* orthorhombic magnesium zinc nickel oxide MgZn2NiO4 (Cmmm): DFT-LDA (remark: doubtful: it includes the strain energy of another functional's geometry) energy of mixing ΔE_mix (reference states: Mg3NiO4 and Zn3NiO4, both in space group Cmmm) 0.751 meV atom⁻¹